Calculations on the open ledge with line direction [11-2] on the (111)-oriented surface of rhodium (Rh) (space group Fm-3m) (unreconstructed, one layer high, from the vicinal (243) surface with terraces 8.0 Å wide, for the Rh atom with 8 neighbours within 3.20 Å) with GGA-PBEsol yield a z − z_bulk (z along the outward normal of the vicinal surface) of -0.10 Å, an average bond length change relative to bulk of -1.4 % and an occupied d-band center relative to the Fermi level of -2.50 eV.
With r²SCAN, we obtain for the (111) surface of NiAl (space group Pm-3m) (16.5 Å slab, relaxed in the 1×1 cell, cut between atomic planes 0.83 Å apart, with Ni outermost on one side and Al on the other, on the side cut with Al outermost, for the outermost Al atom) an outward relaxation relative to the bulk-terminated position of -0.05 Å, a lateral displacement relative to the bulk-terminated position of 0.00 Å, a q_Bader of 1.25 e and a closest Al-Ni contact of 2.427 Å.